{"compound": "Cu3Ir", "space_group": "P6_3/mmc", "system": "neutral interstitial C atom (C_{i}), copper-rich, 24 atoms/cell", "method": "MACE-MPA-0 (machine-learned potential)", "energy of formation [eV]": 0.8}
{"compound": "Ni6BSi2", "space_group": "P31m", "system": "neutral Ni vacancy (13-fold site), 27-atom cell, from the pure elements", "method": "PET-OMat-S (machine-learned potential)", "energy of formation [eV]": 1.2}
{"compound": "In2SSe", "space_group": "P-3m1", "system": "neutral In monovacancy (VIn) (next to 1 In and 3 Se), relative to the pure elements, supercell of 32 atoms", "method": "rev-vdW-DF2", "remark": "doubtful: the cell isn't fully relaxed", "energy of formation [eV]": 2.7}
{"compound": "Ag2Co3Cu3", "space_group": "Cm", "system": "neutral Cu monovacancy (VCu) (next to 3 Ag, 5 Co and 4 Cu), relative to the pure elements, supercell of 24 atoms", "method": "HSE", "remark": "doubtful: it includes the strain energy of another functional's geometry", "energy of formation [eV]": 0.2}
{"compound": "AsIn6Sb5", "space_group": "C2", "system": "neutral Sb monovacancy (VSb) (site 2 of 5), relative to the pure elements, supercell of 36 atoms", "method": "GGA-PBEsol", "energy of formation [eV]": 2.2}
{"compound": "In7GaP4As4", "space_group": "Pmm2", "system": "neutral P interstitial, 32-atom cell, from the pure elements", "method": "HSE", "remark": "doubtful: it includes the strain energy of another functional's geometry", "energy of formation [eV]": 2.9}
{"compound": "FeGeNi2O6", "space_group": "R3", "system": "neutral Ge self-interstitial (Ge_{i}), relative to the pure elements, supercell of 40 atoms", "method": "HSE", "remark": "doubtful: it includes the strain energy of another functional's geometry", "energy of formation [eV]": -5.6}
{"compound": "AgAl3Mn2", "space_group": "P4/mmm", "system": "neutral Ag on the Al site (AgAl) (next to 4 Ag, 4 Al and 4 Mn), relative to the pure elements, supercell of 24 atoms", "method": "r²SCAN", "energy of formation [eV]": 0.7}
{"compound": "Ba3NSn", "space_group": "P6_3/mmc", "system": "neutral N monovacancy (VN), relative to the pure elements, supercell of 30 atoms", "method": "HSE", "remark": "doubtful: it includes the strain energy of another functional's geometry", "energy of formation [eV]": -0.5}
{"compound": "AsBaO5Sc", "space_group": "C2/c", "system": "neutral Sc monovacancy (VSc), relative to the pure elements, supercell of 32 atoms", "method": "HSE", "energy of formation [eV]": 13.3}
{"compound": "GeSi5Sn6", "space_group": "Pm", "system": "neutral Sn monovacancy (VSn) (site 2 of 6), relative to the pure elements, supercell of 24 atoms", "method": "optB88-vdW", "remark": "doubtful: it includes the strain energy of another functional's geometry", "energy of formation [eV]": 0.7}
{"compound": "V3W5", "space_group": "P4/mmm", "system": "neutral W vacancy (next to 5 V and 9 W), 32-atom cell, V-rich", "method": "PET-OMat-S (machine-learned potential)", "energy of formation [eV]": 3.6}
{"compound": "GaPt6Ta", "space_group": "P4/mmm", "system": "neutral Pt monovacancy (VPt) (next to 4 Ga and 8 Pt), relative to the pure elements, supercell of 32 atoms", "method": "r2SCAN+SOC", "remark": "doubtful: it includes the strain energy of another functional's geometry", "energy of formation [eV]": 1.2}
{"compound": "CuO6WZn2", "space_group": "P1", "system": "neutral O monovacancy (VO) (site 1 of 6), relative to the pure elements, supercell of 30 atoms", "method": "GGA-PBEsol", "energy of formation [eV]": 3.1}
{"compound": "GaNZr2", "space_group": "R3m", "system": "neutral Ga monovacancy (VGa), relative to the pure elements, supercell of 28 atoms", "method": "r2SCAN+D3(BJ)", "energy of formation [eV]": 3.1}
{"compound": "AsLi6Sb", "space_group": "P-6m2", "system": "neutral interstitial F atom (F_{i}), relative to the pure elements, supercell of 24 atoms", "method": "WC", "remark": "doubtful: it includes the strain energy of another functional's geometry", "energy of formation [eV]": -3.9}